First-principles data

the aqueous cleavage of the Si-Si bond of SiH-Si at a corner of a ten-atom cage cut from silicon and capped with H, as on a (111) face (a cluster model of silicon) by F⁻ with NH4⁺, 3 further explicit waters, etchant at 1 mol/L, its parts already together, direct path with no adduct by ωB97M-V/C-PCM//B3LYP-D4 (remark: this method missed its lab check; the change with temperature is unreliable; rough, as its top isn't a saddle; B3LYP-D4 and ωB97M-V disagree, so the saddle may be misplaced) -> log10 of the Eyring rate constant per bond (s⁻¹) at 80 °C and 1 M preassociated etchant -5.2
oxidative attack of Br2 on the Ge–Si bond of the GeH2(SiH3)–SiH3 cluster model of SiGe in water, one-step oxidation, [etchant] = 1 M, 3 extra explicit H2O by ωB97M-V/C-PCM//B3LYP-D4 (remark: this method missed its lab check; the change with temperature is unreliable; ωB97M-V's barriers for Ge and SiGe are far above those from measured etch rates) -> log10 of the Eyring rate constant per bond (s⁻¹) at 80 °C and 1 M etchant -5.1
reaction of water with Si(SiH3)3-F (a cluster model for silicon previously etched with a halogen) that breaks the Si-F bond in aqueous solution, associative pathway in pure water, 6 extra explicit H2O by LC-ωPBE-D3(BJ)/SMD//B3LYP-D4 (remark: this method missed its lab check; the change with temperature is unreliable; rough, as its top isn't a saddle) -> log10 of the pseudo-first-order Eyring rate constant per bond in s⁻¹ at 80 °C in pure water 2.7
aqueous cleavage of the Ge-Ge bond of GeH3-GeH3 (a cluster model of germanium) by water (helped by H3PO4), 3 additional explicit water molecules, 1 M etchant, direct pathway without adduct formation by PBE0-D3(BJ)/SMD//B3LYP-D4 (remark: this method missed its lab check; the change with temperature is unreliable; ωB97M-V's barriers for Ge and SiGe are far above those from measured etch rates) -> log10 of the Eyring rate constant per bond (s⁻¹) at 80 °C and 1 M etchant -13.9, log10 of the Eyring rate constant per bond (s⁻¹) at 160 °C and 1 M etchant -10.7